Computed values

InSe3 (space group P1)
functional: HSE06 hybrid DFT
computed band-gap energy: 1.45 eV

LiCaPaF8 (space group I-4)
functional: DD-RSH-CAM with spin-orbit coupling
computed band-gap energy: 10.56 eV